Computed values

compound  space group  functional  result
Zr2Sn3S10  P-3m1  MACE-MPA-0+D3(BJ) (machine-learned potential)  lowest zone-centre optic mode frequency (negative when imaginary) 18.36 cm^-1
Ga₂AlAsS₃  Cm  PET-OMAD-S (machine-learned potential)  atomic volume 22.2 Å³/atom
LaIr₂B₂N  Fmmm  HSE  atomic volume 12.6 Å³/atom
TaWNb₂C₄  P3m1  SOGGA  formation energy from the elements -0.22 eV atom⁻¹